rev-vdW-DF2 run on the reaction Rh(C2H4)(Cp)* → Rh(Cp)* + C2H4* on Si-terminated MnP-type RhSi(011) (axes b < a < c) (remark: this method missed its lab check) finished: reaction barrier measured from the adsorbed reactant = 0.54 eV
PW6B95-D3(BJ)//ωB97X-D3(BJ) run on gas-phase conversion of Al(C2H5)3 to Al(C2H5)2(HCOO) via protonolysis by HCOOH with release of C2H6 finished: molar reaction enthalpy Δ_rH at T = 298 K = -227.4 kJ mol⁻¹
transition-state theory on optB88-vdW//r²SCAN+rVV10 run on hydroxylated monoclinic ZrO2(-111), with 4.5 bridging OH per nm², Mo(CO)6 adsorbed, 1.33 nm² cell (remark: not checked against measurements) finished: activation energy of non-dissociative desorption at 250 °C (Arrhenius) = 0.62 eV, log10 of the rate coefficient for molecular desorption in s⁻¹ at 150 °C = 9.7, log10 of the rate coefficient for molecular desorption in s⁻¹ at 250 °C = 11.1, log10 of the rate coefficient for molecular desorption in s⁻¹ at 350 °C = 12.0, log10 of the rate coefficient for molecular desorption in s⁻¹ at 450 °C = 12.7
rev-vdW-DF2 run on the reaction CHC(CF)O* → CHC(C)O* + F* on Cu(111) (remark: this method missed its lab check) finished: reaction barrier measured from the adsorbed reactant = 0.92 eV
ωB97M-V//r²SCAN+rVV10 with a CCSD(T) cluster correction run on amorphous SiO2 with 4.1 OH per nm², reaction O-H* + O-AlEt2* → (O)2AlEt* + C2H6 (later ligand exchange; following O-H* + AlEt3 → O-AlEt2* + C2H6; the grafted Al is bonded to one O and one OH of the surface), 1.45 nm² cell (remark: r2SCAN+rVV10 missed its lab check on barriers; a higher saddle may lie on the way; one patch of a glass that a learned potential made) finished: E_a = 0.62 eV, reverse reaction barrier relative to the adsorbed product state = 1.82 eV
harmonic transition-state theory on optB88-vdW//rev-vdW-DF2 run on ring-opening reaction of cyclo[CCCCH(O)CH]* to adsorbed CCHCH(O)CC over Ru(10-15) (remark: the same calculation in rev-vdW-DF2 missed its lab check on barriers) finished: log10 k_f(200 °C) in s⁻¹ = 5.4, log10 k_f(300 °C) in s⁻¹ = 6.8, log10 k_f(400 °C) in s⁻¹ = 7.7, common logarithm of the rate constant of the back reaction in s⁻¹ at 300 °C = 0.8
optB88-vdW//rev-vdW-DF2 run on the reaction BF* + H* → HF* + B* on W(110) (remark: the same calculation in rev-vdW-DF2 missed its lab check; only an estimate, as no saddle converged) finished: activation energy relative to the separately adsorbed reactants = 2.58 eV
r²SCAN run on interstitial B segregated to the RuAl(110)/WC-structured TaN(0001) interface with Ta termination of the TaN, 1.51 nm² of interface per solute atom, surface cell ratio 6:10, relative rotation 24.7°, residual TaN strain 1.6% / -0.5% (remark: this method missed its lab check; an idealized interface, with no sites tried inside the TaN; its electronic state is unsure; the host has moments that may be an artifact; the conductor would break within itself first) finished: solute-induced change in the work of separation per solute atom in the Rice-Wang model, solute on the RuAl side after fracture (negative = embrittling) = -0.36 eV, ΔW_sep (solute on the RuAl fracture surface) = -0.04 J m-2
RPBE//rev-vdW-DF2 run on reaction MoHCp(CO)3* → MoH(CO)3* + (Cp)* on Mo(110) (remark: this method puts whole depositions too far uphill) finished: energy change of the surface reaction, each species adsorbed on its own = 0.09 eV
DD-PBE0 on r²SCAN geometries run on an extra La atom in amorphous SiOₓ with x = 1.5, charge 0, mean over cells' lowest sites (remark: not checked against measurements; the glass is a bond-switching model) finished: E_sol vs. isolated La atom = -3.40 eV
HSE06 ΔSCF on r²SCAN+rVV10 geometries run on gaseous propionic acid (EtCOOH), C atom (bonded to 2 H and 2 C), one molecule in free space finished: C 1s binding energy (referenced to the vacuum level, calibrated to one measured line) = 291.48 eV, ΔBE(C 1s) vs. gas-phase CH4 (reference C bonded to 4 H) = 0.64 eV
PBE0-D3(BJ)//ωB97X-D3(BJ) run on gas-phase dissociative ionization e⁻ + iBu → CH3CH(CH)CH3 + H⁺ + 2 e⁻, parent molecule: isobutyl radical (remark: not checked against measurements) finished: thermochemical onset at 0 K = 18.13 eV
ωB97M-V//ωB97X-D3(BJ) run on gaseous GaCl2(OSiMe3), name: dichloro(trimethylsiloxo)gallium finished: cation energy change on optimisation from the neutral molecule's geometry = -0.97 eV, ΔE for anion relaxation from the neutral equilibrium structure = -1.51 eV
HSE06 on r²SCAN geometries run on In-Ga-Zn oxide (amorphous, 2:1:1 metal atomic ratio), Ga atom (bonded to 4 O; 3.73 Å from the defect) at interstitial H (charge +1; as a hydroxyl; nearest metals Zn at 2.6 Å, In at 2.6 Å, In at 2.6 Å, Zn at 3.0 Å and Ga at 3.0 Å) (remark: such values missed their lab check; a learned potential made the glass) finished: quadrupole interaction constant C_Q of the ⁷¹Ga nucleus = -18.1 MHz
HSE06 on r²SCAN geometries run on GaP (gallium phosphide) (F-43m), brittle cleavage parallel to the (110) crystallographic plane, cleaved between atomic layers 1.93 Å apart, each surface terminated by both Ga and P (remark: not checked against measurements) finished: relaxed work of separation W_sep in the 1×1 surface cell (both surfaces combined) = 1.722 J m-2
r²SCAN+rVV10//rev-vdW-DF2 run on reaction Ti(N(CH3)2)2* → Ti(CH3NCH2)(N(CH3)2)* + H* on Si/Ti-terminated C54-TiSi2(131) (axes a < b < c) (remark: the same calculation in rev-vdW-DF2 missed its lab check) finished: reaction barrier measured from the adsorbed reactant = 0.53 eV
rev-vdW-DF2 run on bare β-Si3N4(0001), band of the skeletal bend at N bonded to two C and Hf (mixed with the skeletal bend at Hf bonded to four N and Si; one mode per cell) at the reacting site after the step Hf(NEtMe)4 → Hf(NEtMe)3* + NEtMe*, 1.5 nm² cell (remark: such values missed their lab check in r2SCAN+rVV10; the product may have lower forms) finished: harmonic frequency = 406 cm-1
HSE06 on r²SCAN+rVV10 geometries run on wurtzite GaN with 16.7% Ca and 16.7% Ge on the cation sublattice, cell relaxed to zero stress, single Ga32Ca8Ge8N48 SQS, all units switched together via the layered hexagonal phase (remark: not checked against measurements) finished: polarization switching barrier = 405.6 meV per formula unit
BEEF-vdW on rev-vdW-DF2 geometries run on bare Au(111), ordered monolayer of the phosphonic acid C12H27O3P (R-PO(OH)2 → RPO3* + H2, R = dodecyl), 4.58 molecules per nm², 1 per cell (remark: this kind of calculation missed its lab check; such changes were mostly too negative; without the herringbone reconstruction) finished: ΔWF upon coating = 0.29 eV
r²SCAN+rVV10//rev-vdW-DF2 run on reaction cyclo[CH(Si)CHCHCHCH]* → (Cp)* + Si* on Si-terminated ZrSi2(021) (axes c < a < b) (remark: the same calculation in rev-vdW-DF2 missed its lab check; the saddle has no imaginary mode on a rigid slab) finished: reaction barrier measured from the adsorbed reactant = 0.34 eV
r²SCAN+rVV10 run on wurtzite GaN with Sc on 16.7% of the cation sites, (0001) film at -1% biaxial strain, one quasi-random Ga40Sc8N48 cell (remark: not checked against measurements) finished: kt2 (electromechanical coupling) = 2.8 %
ωB97M-V//ωB97X-D3(BJ) run on gas-phase dissociative electron attachment e⁻ + Ni(EtCp)H → Ni(EtCp) + H⁻ (remark: not checked against measurements) finished: thermochemical onset at 0 K = 2.06 eV
r²SCAN with semicore states run on In-Ga-Zn oxide (amorphous, 2:2:1 metal atomic ratio), O atom (bonded to 2 In and 1 Ga at 1.81 to 2.45 Å), quenched, defect-free, sample ID 6 (remark: such values missed their lab check; a learned potential made the glass) finished: electric quadrupole coupling constant C_Q of the O-17 nucleus = 4.53 MHz
HSE run on HfZrO4 (HZO) (Pc), tungsten dopant on a hafnium site, atomically ordered alloy, global-minimum geometry for each charge state q (remark: the supercell may bias an open shell's anisotropy; not checked against measurements) finished: lowest of the three principal elastic dipole components, charge +1, Fermi level pinned to the VBM (positive = lattice dilation) = -8.8 eV, second-largest principal value of the elastic dipole tensor P_ij at q = +1 with the Fermi level at the valence band edge (positive sign for expansion) = -6.7 eV, elastic dipole tensor, max. principal value (q = +1, E_F at VBM, > 0 for expansion) = -3.3 eV